Calculated properties

According to HISS, the Os_Ti defect in tetragonal STO (total magnetic moment 1 μB for q = +3 and 2 μB for q = +2) (remark: depends on the cell's size; may include a distortion of the host itself; such barriers missed their lab check, and real ones can be far lower) has a Marcus activation energy for electron capture by the defect in charge state +3 of 1.04 eV and a Marcus barrier height for hole trapping at the defect with charge +2 of 0.01 eV.
According to r2SCAN ΔSCF on HSE06 geometries, an In atom (bonded to 5 O at 2.04 to 2.37 Å; 2.9 Å from the defect's centre; 2.2 Å into the amorphous InGaZnO4 from the interface) at a Ga vacancy with added H (charge 0; 2.8 Å into the amorphous InGaZnO4 from the interface) in a stack of amorphous SiO2 on amorphous InGaZnO4 (remark: atoms' shifts narrowly missed their lab check; one small model of the interface; includes a wider rearrangement of the stack) has an In 3d binding energy shift relative to the average inside the defect-free amorphous InGaZnO4 of 0.49 eV.
At the r²SCAN level, one O atom captured by the Al monovacancy in hexagonal V2AlC (vanadium aluminum carbide) (P63/mmc) (O with 2 Al and 2 V neighbors) (remark: rough, from a coarse k-mesh) shows a defect relaxation volume of 0.8 Å³.
At the r2SCAN+rVV10 level, layered hexagonal (held flat) AlN with Mg on 16.7% of the cation sites and Hf on 16.7% of the cation sites (clamped to the wurtzite phase's (0001) plane at -3% biaxial strain, one quasi-random Al32Mg8Hf8N48 cell) shows a mean q_B(Al) of 2.52 e, a mean q_B(Mg) of 1.69 e, a mean q_B(Hf) of 2.31 e and a mean q_B(N) of -2.34 e.
According to r²SCAN, interstitial H in amorphous In-W-Zn oxide (In:W:Zn = 3:1:2) (charge -1, with H bonded to In at 1.71 Å, W at 2.04 Å, and 2.17 Å from the nearest O) (remark: a learned potential made the glass; this method's wavenumbers just missed their lab check) has a highest-frequency H vibrational mode (harmonic) of 1931 cm-1 and a Q_B(H) of -0.39 e.
At the HSE06 (relaxed in HSE06) level, chlorine substituting for oxygen in amorphous gallium zinc oxide with Ga:Zn = 5:1 (O site originally coordinated by three Ga at 1.79, 1.88 and 1.91 Å, Fermi level at the CBM, relative to ½Cl2 and ½O2) (remark: a learned potential made the glass; not checked against measurements; one site in one model; the ion has left its site, so it's more like an interstitial near a neutral vacancy) shows a charged-state formation energy (q = -1) of 2.03 eV.
At the r2SCAN+rVV10 level, a free-standing (001) slab of monoclinic (P21/c) Hf0.5Zr0.5O2 with 6 cation layers (Hf and Zr in alternate planes, 2×1 cell, bare, doped with 1 Ti for Hf per 53 Å² cell, dopants in the middle layers) (remark: not checked against measurements; the k-mesh can miss a band edge) shows an I_P at the higher-vacuum-level face (pre-doping) of 7.88 eV, an IE on the side of the slab with the lower vacuum level before doping of 7.33 eV, an EA of the face with the higher vacuum level before doping of 4.64 eV, a χ at the face whose vacuum level was lower before doping of 4.10 eV and a calculated bandgap energy (counting any surface states) of 3.23 eV.
According to PW6B95-D3(BJ)//ωB97X-D3(BJ), the gas-phase silylation MoO2I2 + SiH2Cl2 → MoO2(SiHCl2)I + HI (remark: not checked against measurements; a species has a lower, rearranged form) has a ΔH_r(T = 298 K) of 117.3 kJ mol⁻¹.
At the optB88-vdW//rev-vdW-DF2 level, the surface reaction HfNBr3(ads) + H(ads) → HfNBr2(ads) + HBr(ads) on Hf/N-terminated HfN(100) (remark: the same calculation in rev-vdW-DF2 missed its lab check; freeing the products takes more than this barrier; a much lower path may exist; the path's real top is probably higher; only an estimate, as no saddle converged; a reactant or product has no intact minimum) shows a barrier height from the separately adsorbed reactants of 2.86 eV.
At the r2SCAN+rVV10 on rev-vdW-DF2 geometries level, an ordered monolayer of the carboxylic acid C12H25NO2 (R-COOH → RCOO* + H*, R = 11-aminoundecyl, H* on a surface anion) on adsorbate-free α-Al2O3(0001) (3.41 × 10¹⁴ molecules/cm², 2 per cell) (remark: not checked against measurements) shows a ΔE_rxn per molecule (vs uncoated surface + gas, negative if favourable) of -3.35 eV.
According to PBEsol on HSE06 geometries, O_i–Si_Hf in ordered Hf0.5Zr0.5O2 (Pc) (polar orthorhombic phase, Hf and Zr in alternate (001) planes, charge -1, spin 1/2, about C1 symmetry, nucleus: Si with 6 O at 1.74 to 2.01 Å, part of the defect, 1.75 Å from the atom with the most spin) (remark: this charge is never the stable one) has a site spin magnetisation (Voronoi-cell integration) of 0.000 electrons.
At the rev-vdW-DF2 level, CH2CHC(a) → CHCHC(a) + H(a) on the Pt(111) facet (remark: not checked against measurements) shows a Δ_rE for separately adsorbed species of 0.37 eV.